We ran r²SCAN on SrMnOSe (P2$_1$/m) and found that its isochoric specific heat at 298 K is 0.378 J/(g K).
When Cd4BeS5 (I-4) is calculated with r²SCAN, the isochoric specific heat at 298 K is 0.360 J/(g K).
When Mg$_3$MnO$_4$ (Pmmm) is calculated with r2SCAN+U, the isochoric specific heat at 298 K is 0.803 J/(g K).
We ran r2SCAN+rVV10 on Ba$_4$As$_2$Se (Fd-3m) and found that its isochoric specific heat at 298 K is 0.220 J/(g K).
We ran r2SCAN+U on Mg$_2$VO$_4$ (I4$_1$/amd) and found that its isochoric specific heat at 298 K is 0.779 J/(g K).
When Ca$_6$Se$_5$S (C2/m) is calculated with r2SCAN+rVV10, the isochoric specific heat at 298 K is 0.424 J/(g K).
We ran r²SCAN on Sn$_3$(P$_2$O$_7$)$_2$ (P2$_1$/c) and found that its isochoric specific heat at 298 K is 0.488 J/(g K).
When NaYO$_2$ (C2/c) is calculated with r²SCAN, the isochoric specific heat at 298 K is 0.582 J/(g K).
We ran r²SCAN on LiLaO$_2$ (P2$_1$/c) and found that its isochoric specific heat at 298 K is 0.461 J/(g K).
When Sr$_3$Te$_2$S (P-3m1) is calculated with r2SCAN+rVV10, the isochoric specific heat at 298 K is 0.264 J/(g K).
When Ba2Ag2TeSeF2 (P4mm) is calculated with r²SCAN, the isochoric specific heat at 298 K is 0.262 J/(g K).
When CdSb$_2$O$_6$ (P-31m) is calculated with r²SCAN, the isochoric specific heat at 298 K is 0.366 J/(g K).